First-principles data

Within rev-vdW-DF2, the reaction Mo(CH2CHCH2)Cp(CO)2* + O* → Mo(CH2CHCH2)Cp(CO)* + CO2* on Mo(321) (remark: the barrier may be too low, as DFT didn't follow the whole path) is found to have a Mo-C distance in the transition state (breaking bond) of 3.62 Å, a C-O distance in the transition state (forming bond) of 1.58 Å, a magnitude of the transition state's imaginary frequency (rigid slab) of 324 cm-1, a net Bader charge on the adsorbate in the transition state of -3.64 e and a zero-point correction to the forward barrier of 0.00 eV.